formula, space group, system, functional, remark, result
ScTaCo2Bi2, Pmn21, "Lu substituting for Sc, 1 in 4", PBEsol0, -, calculated largest spacing between adjacent energy levels near the Fermi level 1.726 eV; calculated highest occupied to lowest unoccupied eigenvalue gap 1.726 eV
orthorhombic AlGaNiO4, "Imma, no. 74", "Sn-for-Ga substitution (SnGa), substitution level 1/4", HLE17, not the ground state, largest on-site spin moment 1.559 Bohr magnetons
tetragonal CrW2V5(100), "I4/mmm, no. 139", 10.6 Å thick film, DFT (r2SCAN), -, E_vac − E_F 4.88 eV
LiNb3O8, Cm, "Mg substituting for Li, 1 in 4", r2SCAN+rVV10, doubtful, total spin moment per cell 0.994 Bohr magnetons
monoclinic Sn4AsTe2S, "P2/m, no. 10", "neutral Sn self-interstitial (Sn_i), 32-atom supercell, elemental reference states", r2SCAN+rVV10, -, energy of formation 1.58 eV
orthorhombic Sn4AuSb3, "Pmn2_1, no. 31", "Li-for-Sn substitution (LiSn) (site 1 of 3), substitution level 1/16", DFT (r2SCAN), -, a 9.144 Å; unit-cell parameter b 8.066 Å; lattice constant c 7.467 Å; average distance from the dopant site to its 4 nearest neighbors 2.813 Å; ΔV_atom/V_atom -1.666 %
GaAl2AsSb2, I-4m2, "(100) surface, 8.5 Å film", r2SCAN+D3(BJ)-ATM, -, γ_surf 0.75 J/m2
Cs2InBr4Cl, I4mm, -, DFT (PBEsol), -, average electron effective mass 0.50 m₀
orthorhombic HgBeS2(100), "Pna2_1, no. 33", 6.4 Å thick film, DFT (PBEsol), -, γ_surf 0.36 J/m2
monoclinic TaCaBa2O6(010), "C2/m, no. 12", 8.9 Å thick film, WC, -, average DOS within approximately ±0.2 eV of the Fermi level 0.977 states/eV per atom
orthorhombic Ni4Ti3Ge2Si2, "Immm, no. 71", -, TM, -, average DOS within approximately ±0.4 eV of the Fermi level 0.544 states/eV per atom
orthorhombic TcUC2(001), "Pnma, no. 62", 11.0 Å thick film, hybrid DFT (HSE06), -, E_vac − E_F 4.82 eV